Simulation summary

NdSb2 [Cmce], 121Sb Mössbauer spectrum by r²SCAN+rVV10 → ⟨δ⟩ relative to InSb -0.46 mm/s
BaCo$_{2}$P$_{4}$ [I4/mmm] by r2SCAN meta-GGA → total magnetic moment per atom 0.0 μB per atom
WFe$_{14}$Al [P4/mmm] by r²SCAN + SOC → magnetocrystalline anisotropy energy per unit volume -1.60 MJ/m³, E$_{MCA}$ -0.14 meV per magnetic atom, spin magnetisation 2.07 T
C$_{11}$H$_{6}$O$_{4}$ [P$\bar{1}$] by r²SCAN+rVV10 → conduction-band density-of-states effective mass 11 m0, effective density of states in the conduction band at room temperature 9.5e+20 cm⁻³, gap to the next-higher conduction band 0.08 eV, effective mass of a hole (m*$_{h}$) 5.0 m0, hole DOS effective mass 6.7 m0, effective density of states at the valence band edge at room temperature 4.3e+20 cm⁻³
Sr2Rh12Ge7 [P-6] by r2SCAN meta-GGA → mean atoms-in-molecules (AIM) charge on Sr 1.37 e, mean atoms-in-molecules (AIM) charge on Rh -0.40 e, mean atoms-in-molecules (AIM) charge on Ge 0.29 e
BaBeH$_{4}$ [P4$_{2}$/nmc] by r2SCAN meta-GGA → conduction-band density-of-states effective mass 1.6 m0, effective density of states in the conduction band at room temperature 5e+19 cm⁻³, gap to the next-higher conduction band 0.00 eV, effective mass of a hole (m*$_{h}$) 1.2 m0, hole DOS effective mass 3.4 m0, effective density of states at the valence band edge at room temperature 1.6e+20 cm⁻³
FeNiSi [P6$_{3}$/mmc] by r2SCAN meta-GGA → ΔE$_{f}$ -0.3 eV per atom
LaScZn17 [R3m] by r2SCAN meta-GGA → electron occupation of the 3d subshell per zinc atom 10, normalized first moment of the occupied Zn 3d projected density of states about E$_{F}$ -7.75 eV
Na$_{4}$(O$_{2}$)F$_{5}$ [C2/m] by r2SCAN meta-GGA → electron effective mass m* 7.60 m0
C$_{14}$H$_{18}$Br$_{2}$N$_{2}$S$_{2}$ [P$\bar{1}$] by r²SCAN+rVV10 shifted to the HSE06 gap → calculated offset of the absorption onset above the band gap 0.10 eV, optical absorption edge at 10 μm⁻¹ (direct transitions only) 3.09 eV, direct absorption coefficient at 589 nm 0.00 per μm, ideal solar cell efficiency η (thickness L = 0.5 μm, direct absorption) 2.6 %
Ti$_{2}$NbZnC [P4/mmm] by r2SCAN meta-GGA → logarithmic derivative of the magnetic moment with respect to volume 2.11, modulus of hydrostatic compression 171 GPa
Er3Ga2 [I4/mcm] by r2SCAN meta-GGA → electron occupation of the 5d subshell per erbium atom 2.0, normalized first moment of the occupied Er 5d projected density of states about E$_{F}$ -1.70 eV, electron occupation of the 4s subshell per gallium atom 1.1, normalized first moment of the occupied Ga 4s projected density of states about E$_{F}$ -6.20 eV, electron occupation of the 4p subshell per gallium atom 2.5, normalized first moment of the occupied Ga 4p projected density of states about E$_{F}$ -1.60 eV
CaPdAuBi [F-43m] by r2SCAN meta-GGA → Im ε$_{inter}$ at ħω = 0.5 eV 32, Im ε$_{inter}$ at ħω = 0.75 eV 38, Im ε$_{inter}$ at ħω = 1 eV 37, Im ε$_{inter}$ at ħω = 1.25 eV 37, Im ε$_{inter}$ at ħω = 1.5 eV 48, Im ε$_{inter}$ at ħω = 2 eV 15
Ca$_{2}$RhGa$_{2}$ [C2/m] by r2SCAN meta-GGA → D(E$_{F}$) 0.44 per eV per atom
calcium pyroniobate [Cmc2$_{1}$] by r2SCAN meta-GGA → single-crystal elastic constant C11 289 GPa, single-crystal elastic constant C12 63.6 GPa, single-crystal elastic constant C13 116 GPa, single-crystal elastic constant C22 148 GPa, single-crystal elastic constant C23 57.4 GPa, single-crystal elastic constant C33 194 GPa
CaTh$_{3}$N$_{4}$ [Pm$\bar{3}$m] by HSE06 hybrid DFT → calculated electronic band gap E$_{g}$ with SOC included 0.00 eV
YNi(SO4)(OH)3 [Pnma] by HSE06 hybrid DFT → calculated E$_{g}$ (direct) 5.71 eV
Zn$_{2}$NiAsO$_{6}$ [C2/c] by HSE06 hybrid DFT → calculated E$_{g}$ (direct) 2.67 eV
SrNb$_{2}$F$_{11}$ [Ibam] by r2SCAN meta-GGA → Sr 4d partial density of states at the Fermi level per eV per Sr atom 0.006, Nb 4d partial density of states at the Fermi level per eV per Nb atom 0.45, F 2p partial density of states at the Fermi level per eV per F atom 0.024
Ti2Pt2Ag [P4/mbm] by r2SCAN meta-GGA → unscreened intraband plasma energy 3.62 eV, lowest unscreened intraband plasma energy over electric-field directions 3.41 eV, lowest plasmon frequency 11.65 eV, solar energy absorption of an opaque layer 45 %, luminous transmittance T$_{lum}$ for a 10 nm thin film 24 %, bandwidth of hyperbolic dispersion 0.00 eV
Mn$_{2}$CoInC [P4/mmm] by r2SCAN meta-GGA → principal EFG component V$_{zz}$ at the C site -0.21 ×10²¹ V/m², electric field gradient asymmetry η at the carbon nucleus 0.00
TiNbN [P3m1] by r2SCAN meta-GGA → volume 13 Å3/atom
Sc2GaSi [P21/m] by r2SCAN meta-GGA → λ$_{dip}$ (reflectance) 660 nm, reflectance at the dip minimum 41 %
LaYCu$_{4}$ [Immm] by r2SCAN meta-GGA → ε$_{1}$ at 633 nm -13, imaginary part of the dielectric constant at a wavelength of 633 nm 7.9